{"formula": "ilmenite sodium metaantimonate", "sg": "R-3", "case": "spin polarization neglected", "xc": "r2SCAN meta-GGA", "formation energy [eV/atom]": -1.79}
{"formula": "orthorhombic TlY2Cl7 (thallium yttrium chloride)", "sg": "Cmmm", "xc": "HSE06 hybrid DFT", "formation energy [eV/atom]": -2.20}